DFT results

When the reaction O-SiH3* + N2H4 → O-SiH2(NHNH2)* + H2 (co-reactant's ligand exchange; following O-H* + SiH3(NiPr2) → O-SiH3* + HNiPr2; the grafted Si is bonded to one O of the surface) on α-cristobalite SiO₂(101) with single silanols (one OH per surface Si) at 4.9 per nm² (lateral cell area of 1.63 nm²) is calculated with transition-state theory on r2SCAN+rVV10 (remark: this method missed its lab check on barriers; a higher saddle may lie on the way), the log10 of the rate constant of crossing the barrier in s⁻¹ (from the adsorbed state, 400 °C) is 2.4.

We ran transition-state theory on HSE06-D3(BJ)//r2SCAN+rVV10 with a ωB97M-V cluster correction on the reaction SiCl2(g) + Cl* → SiCl3* (insertion in a surface bond) at a surface Si atom on Cl-covered Si(111) (1.15 nm² cell) (remark: not checked against measurements) and found that its log10 of the rate constant of crossing the barrier in s⁻¹ (from the adsorbed state, 800 °C) is 5.6.

When the reaction Cl* + H* → HCl(g) (recombinative desorption) at two neighbouring top atoms (Ge-Cl and Ge-H) on otherwise hydrogen-terminated Si(111) surface (lateral cell area of 1.15 nm²) is calculated with transition-state theory on rev-vdW-DF2//r2SCAN+rVV10 (remark: r2SCAN+rVV10 missed its lab check on barriers; a state with two lone dangling bonds may have a lower, spin-polarized form; the products lie above the transition state; the saddle may be that of another motion), the log10 of the rate constant of crossing the barrier in s⁻¹ (400 °C) is 0.0, the log10 of the rate constant of crossing the barrier in s⁻¹ (600 °C) is 3.4, the log10 of the rate constant of crossing the barrier in s⁻¹ (800 °C) is 5.5 and the log10 of the rate constant of crossing the barrier in s⁻¹ (1000 °C) is 6.9.